DFT results

crystal & system & method & remark & E$_{act}$ (adsorbed reactants → TS) [eV] & E$_{TS}$ (relative to separated reactants) [eV] & energy barrier for the reverse reaction [eV] \\
\hline
amorphous SiO2 with 1.4 free OH per nm² & etch step (*O)2Si(OH)2 + H2O(g) → (*O)Si(OH)3 + *OH (H2O breaking the Si-O back bond; once the site has reacted with 1 H2O), at the Si that starts bonded to O at 1.61, O at 1.63, O at 1.63 and O at 1.64 Å, whose 1.61 Å bond breaks, 1.45 nm² cell & HSE06-D3(BJ)//r2SCAN+rVV10 with a ωB97M-V cluster correction & r2SCAN+rVV10 missed its lab check on barriers; one patch of a glass that a learned potential made; one site of one small amorphous model; the surface is metastable, as it has a lower form & 1.67 & 0.98 & 1.37 \\